Compound  Case  Method  Remark  Mean tilt of the tails from the surface normal [degrees]
bare Ta(110) surface  ordered monolayer of the alcohol C12H26O (R-OH → RO* + ½ H2, R = dodecyl), 3.72 molecules/nm², 2 per cell  rev-vdW-DF2  this kind of calculation missed its lab check; such tilts were far too large  50.5
uncoated rutile-phase GeO₂(110)  ordered monolayer of the phosphonic acid C6H7O3P (R-PO(OH)2 → RPO3H* + H*, R = phenyl, H* on a surface anion), 4.2 molecules/nm², 3 per cell  rev-vdW-DF2  this kind of calculation missed its lab check; sensitive to the slab's thickness; such tilts were far too large; not every molecule is bonded to the surface; protons moved, so the layer isn't quite the equation's product  21
bare Ni(111) surface  ordered monolayer of the phosphonic acid C6H7O3P (R-PO(OH)2 → RPO3* + H2, R = phenyl), 3.85 molecules/nm², 2 per cell  rev-vdW-DF2  this kind of calculation missed its lab check; such tilts were far too large  11
bare Al(111)  ordered monolayer of the carboxylic acid C7H6O2 (R-COOH → RCOO* + ½ H2, R = phenyl), 4.84 molecules per nm², 2 per cell  rev-vdW-DF2  this kind of calculation missed its lab check; such tilts were far too large  1
bare Rh(111) surface  ordered monolayer of the amine C18H39N (R-NH2 → RNH2*, R = octadecyl), 4.6 molecules/nm², 2 per cell  rev-vdW-DF2  this kind of calculation missed its lab check; such tilts were far too large  37
bare Au(111) surface  ordered monolayer of C6H6O (R-OH → RO* + ½ H2, R = phenyl), 4.58 molecules/nm², 2 per cell  rev-vdW-DF2  this kind of calculation missed its lab check; such tilts were far too large; without the herringbone reconstruction  17
adsorbate-free RuAl(110)  ordered monolayer of the thiol C12H26S (R-SH → RS* + ½ H2, R = dodecyl), 3.19 molecules/nm², 2 per cell  rev-vdW-DF2  this kind of calculation missed its lab check; r2SCAN+rVV10's magnetism here may be an artefact; such tilts were far too large  55